{"formula": "zincblende GaAs", "case": "Be at the Ga position", "xc": "r²SCAN", "shortest Be–As bond length, q = -1 [Å]": 2.29, "beryllium displacement from the lattice site in the -1 charge state [Å]": 0.05}